Simulation summary

crystal; symmetry; system; method; remark; result
Si(OEt)4 adsorbed on hydroxylated rutile SnO2(110), with 4.7 terminal OH and 4.7 bridging OH per nm²; -; coverage 0.78 per nm², intact; RPBE-D3//r2SCAN+rVV10; "not checked against measurements; depends on the slab's thickness"; adsorption energy E_ads (negative = exothermic) -0.83 eV
amorphous GeS2; -; reaction Ge-S + NH3 → Ge-NH2 + H-S of one molecule with one Ge-S bond, at one 2.15 Å bond picked for a low transition state, with the attacked Ge bonded to 3 S, and the leaving S to 2 Ge at an angle of 105° to the bond, in the product; r2SCAN+rVV10; "a learned potential made the glass; other bonds change too"; "distance of the departing sulfur atom from the attacked germanium atom 3.60 Å; Ge(attacked)–N(molecule) distance 1.82 Å; d(N_molecule–H_transferred) 3.62 Å; internuclear distance r from the migrating H to the leaving-group S 1.35 Å"
4H-silicon carbide; P6_3mc; Si-site Mg paired with the F interstitial, 4H polytype, charge 0, spin 1/2, on the quasi-cubic site of Si, about Cs symmetry, nucleus: Si with 4 C at 1.85 to 1.90 Å, 1.85 Å from the atom with the most spin, mean of 2 alike; DD-PBE0 on HSE06 geometries; the isotropic part lacks core polarization; "Si-29 contact hyperfine constant 25.0 MHz; silicon-29 dipolar hyperfine coupling constant (A∥ − A_iso)/2 -0.38 MHz"
amorphous In-Ga-Zn oxide (In:Ga:Zn = 2:1:3); -; O atom (bonded to 2 In, 1 Ga and 2 Zn at 1.97 to 2.58 Å), defect-free, quenched sample 6; r2SCAN with semicore states; "such values missed their lab check; a learned potential made the glass"; oxygen-17 quadrupolar coupling C_Q 1.74 MHz
homogeneous gas reaction in which Nb(CH3)3Cl2 and Zn(C2H5)2 swap ligands to yield Nb(C2H5)(CH3)2Cl2 and Zn(C2H5)(CH3); -; -; CCSD(T)//ωB97X-D3(BJ); not checked against measurements; ΔrH(298 K) -17.3 kJ mol⁻¹
gaseous Ir(allyl); -; name: (allyl)iridium; binary-encounter-Bethe (BEB) theory on G0W0 levels//ωB97X-D3(BJ); not checked against measurements; "total ionization cross section at an incident electron energy of 8 eV 0.502 Å²; total ionization cross section at an incident electron energy of 10 eV 1.95 Å²; total ionization cross section at an incident electron energy of 12 eV 3.62 Å²; total ionization cross section at an incident electron energy of 15 eV 6.11 Å²; total ionization cross section at an incident electron energy of 20 eV 9.87 Å²; total ionization cross section at an incident electron energy of 30 eV 14.6 Å²"
monoclinic zirconia; P2_1/c; O-site F paired with O-site N, charge +1, spin 1/2, on the O site with 3 Zr at a mean 2.09 Å and the O site with 3 Zr at a mean 2.09 Å, about C1 symmetry, nucleus: Zr with 5 O at 2.04 to 2.23 Å, 1 F at 2.20 Å and 1 N at 2.20 Å, 2.2 Å from the atom with the most spin; HSE06; this charge is never the stable one; "quadrupole interaction constant eQV_zz/h for zirconium-91 -37.4 MHz; asymmetry of the EFG tensor 0.79; Voronoi spin population of the atom -0.009 electrons; integrated s spin density inside the atomic PAW sphere -0.003 electrons; p-projected spin magnetization within the atom's PAW sphere -0.001 electrons; integrated d spin density inside the atomic PAW sphere -0.010 electrons"
CaMgSi2O6 (amorphous); -; reaction Ca-O + H2 → Ca-H + H-O of one molecule with one Ca-O bond, mean over 3 typical bonds; r2SCAN on r2SCAN+rVV10 geometries; "the same calculation in r2SCAN+rVV10 missed its lab check on reaction energies; a learned potential made the glass; the search is unsure in glasses with a metal; many such bonds gave no path; at some sites the attacked bond doesn't fully break; at some sites it includes a lasting rearrangement of the glass"; energy change on reaction, starting from the free gas and the gas-free glass (negative when favoured) 2.29 eV
amorphous gallium zinc oxide with an atomic Ga:Zn ratio of 1:1; -; "O atom (bonded to 1 Ga and 2 Zn; 3.24 Å from the defect) at an O vacancy holding one H (charge +1; as H on metal; the missing O was bonded to 1 Ga and 3 Zn; nearest metals Ga at 1.9 Å, Zn at 2.1 Å, Zn at 2.7 Å, Ga at 2.8 Å and Zn at 3.1 Å)"; r²SCAN; "not checked against measurements; a learned potential made the glass; without the cell's charged background, about 0.2 eV higher per unit of positive charge; with the core hole its sign may differ"; "initial-state contribution to the O 1s binding energy shift from the average over O atoms in the defect-free film -0.30 eV; defect-induced initial-state shift in the O 1s binding energy of the same atom 0.08 eV"
cubic cadmium telluride; F-43m; S_Te at the Cd core of the 30° Shockley partial dislocation, Burgers vector 1/6⟨112⟩, line along ⟨110⟩, glide plane (111), core structure: glide set, unreconstructed, one defect per 18.5 Å of line; dielectric-dependent r2SCAN hybrid on r2SCAN geometries; the same calculation in r2SCAN missed its lab check in Si; segregation energy to the dislocation for charge state 0, sign chosen so that positive means attraction 0.14 eV
RhSi; P213; B20 structure, in shear on (001) along [010], other stresses relaxed; r²SCAN; -; minimum eigenvalue of the acoustic tensor at 14% shear strain 28.7 GPa
a shorted capacitor of tetragonal (P4mm) PbTiO3 (001) between Cu(001) electrodes; -; 16 cation planes thick, ending in TiO2 below and PbO above, fcc Cu strained to fit the film, abrupt single-domain model, polarized toward the top interface, reached by spontaneous reversal from the opposite polarity, planes counted from the interface that the polarization points away from; r2SCAN+rVV10; "not checked against measurements; the electrode is strained by up to 8.7%"; "average Bader charge of the cations in cation plane 7 2.31 e; average Bader charge of the cations in cation plane 8 1.43 e; average Bader charge of the cations in cation plane 9 2.31 e; average Bader charge of the cations in cation plane 10 1.43 e; average Bader charge of the cations in cation plane 11 2.31 e; average Bader charge of the cations in cation plane 12 1.43 e"
a-InGaZnO4 obtained at a quenching rate of 3 K ps⁻¹; -; "O atom (neighbours Ga at 2.00 Å (which has 5 O), Zn at 2.10 Å (4 O), In at 2.14 Å (5 O), In at 2.43 Å (6 O); 1.91 Å from the defect) at an O vacancy (charge +2; the missing O was bonded to 2 In and 2 Ga; nearest metals Ga at 2.0 Å, Ga at 2.3 Å, In at 2.5 Å, In at 2.5 Å and Ga at 3.0 Å), 1 eV broadening, energy scale calibrated to ZnO's measured peak"; r2SCAN with half a core hole; "not checked against measurements; a learned potential made the glass"; "O K-edge σ_abs at peak 1 of 3 1.41 Mb; O K-edge absorption cross section at the 2nd of 3 peaks 0.74 Mb; σ_abs at the 3rd of 3 O K-edge peaks 0.51 Mb"
one Pd atom on free-standing monolayer 1H-MoSe2 with two neighbouring empty Se columns; -; -; rev-vdW-DF2 on r2SCAN+rVV10 geometries; "not checked against measurements; leaving the opening costs more"; out-of-plane migration barrier through the layer, starting at the deepest site 0.48 eV
o-Hf0.5Zr0.5O2 (Pca2₁, polar) with 1.56% of O sites vacant and uncompensated; -; (111) film at +2% biaxial strain, one quasi-random Hf16Zr16O63 cell, uniform polarization reversal with oxygen crossing the cation planes, through Pbcm; r2SCAN+rVV10; "this method missed its lab check; real films switch at far lower fields"; "forward intrinsic coercive field (maximum-slope estimate from the switching path) 15.5 MV/cm; intrinsic switching field from the maximum slope of the energy path, backward 16.1 MV/cm"
shorted Hf0.5Zr0.5O2-based FeCAP (Pca21 phase, (111) orientation) with Ir(111) electrodes; -; 6 cation planes thick, ordered alloy, fcc Ir strained to fit the film, abrupt single-domain model, polarization counted from cubic fluorite, with 1/2 O removed and 1/2 N added for each outermost cation at its top interface, polarized toward the top interface, at the interface that the polarization points toward; r2SCAN+rVV10; not checked against measurements; "areal density of Zr(film)–Ir(electrode) contacts 17.7 per nm²; shortest contact distance between film Zr and electrode Ir atoms 2.71 Å; mean contact distance between the film's zirconium and the electrode's iridium atoms 3.33 Å; areal density of Hf(film)–Ir(electrode) contacts 17.7 per nm²; shortest contact distance between film Hf and electrode Ir atoms 2.77 Å; mean contact distance between the film's hafnium and the electrode's iridium atoms 3.21 Å"
reaction Ni(CH2CHCH2)(Cp)* → Ni(Cp)* + CH2CHCH2* on Ni/Si-terminated NiSi(111) precovered with 4.3 I per nm²; -; 1.16 nm² cell; optB88-vdW//rev-vdW-DF2; "the same calculation in rev-vdW-DF2 missed its lab check on clean surfaces' barriers; the layer rearranges into a higher form than its reference, and a lower one may exist; any barrier to entering the layer is left out"; apparent activation barrier, referenced to the gas-phase reactant 0.06 eV
α-cristobalite SiO2(101) slab with 4.9 single Si–OH groups per square nanometer of surface; -; "reaction O-Sn(tBu)(NMe2)2* + NH3 → O-Sn(tBu)(NH2)(NMe2)* + HNMe2 (co-reactant's ligand exchange; following O-H* + Sn(tBu)(NMe2)3 → O-Sn(tBu)(NMe2)2* + HNMe2; the grafted Sn is bonded to one O of the surface), 1.63 nm² cell"; r2SCAN+rVV10; -; lower bound on the imaginary frequency of the transition state 425 cm^-1
wurtzite gallium nitride; P6_3mc; Ga-site Ca paired with Ga-site Mn, net spin 2 μB at charge +1 and 3 μB at charge 0; r2SCAN + one-dimensional multiphonon theory with HSE06 coupling; "from an extrapolated curve; such values missed their lab check badly, and real capture can be far faster"; direct multiphonon hole capture cross-section at 300 K, charge state 0 1.6e-14 cm²
reactant complex of the gas-phase reaction Ru(C2H5)Cp(CO)2 + Si(OH)(OSiH3)3 → Ru(OSi(OSiH3)3)Cp(CO)2 + C2H6; -; "singlet; second reactant: a molecular model of a lone silanol; surface modeled: silica"; ωB97X-D3(BJ); -; "ruthenium–carbon distance for the bond that the reaction cleaves 2.14 Å; Mayer bond order of the Ru–C bond broken in the reaction 0.90; hydrogen–oxygen distance for the bond that the reaction cleaves 0.97 Å; Mayer bond order of the H–O bond broken in the reaction 0.88; Ru-O bond distance (bond that forms during the reaction) 3.81 Å; bond order (Mayer) of the Ru–O bond formed on going from reactants to products 0.00"
bixbyite In2O3; Ia-3; Tc on In's site, charge +1, spin 3/2, on the In site with 6 O at a mean 2.18 Å, about S6 symmetry, nucleus: O with 4 In at 2.12 to 2.24 Å, 4.01 Å from the atom with the most spin, mean of 6 alike; PBEsol on HSE06 geometries; -; "isotropic part of the ¹⁷O hyperfine tensor -0.31 MHz; ¹⁷O anisotropic HFCC A_aniso (A∥ = A_iso + 2A_aniso) -0.19 MHz; ¹⁷O CQ 1.55 MHz; Voronoi spin population of the atom 0.002 electrons"
(0001) LaF3 surface; -; reaction La(tfac)2* + F* → La vacancy + LaF(tfac)2(g) (tfac = trifluoroacetylacetonate) at a top La atom (originally bonded to 9 F), 1.33 nm² cell; r2SCAN+rVV10; "not checked against measurements; a state may be metastable"; ΔE_des of the etch product 5.78 eV
cubic tungsten; Pm-3n; Be on a lattice site, the lowest of the inequivalent sites; RPBE on r2SCAN geometries; not checked against measurements; Be defect formation energy (reference: elemental bulk Be) 0.98 eV
cubic Zn3MgSe4; P-43m; Zn-site Gd, an ordered alloy; r2SCAN with HSE06 band edges + a hydrogenic model with r2SCAN's band mass; "the host's gap may be too narrow; this method missed its lab check; 4f levels left out"; "(+/0) charge transition level above the VBM 2.61 eV; (+/0) charge transition level below the CBM 0.03 eV"